First-principles data

Compound  Space group  Functional  E_form [eV/atom]
Ca2Co3O8  P-1  r2SCAN+U  -1.7
Hf7ZrO16  P-1  DFT-r2SCAN  -3.8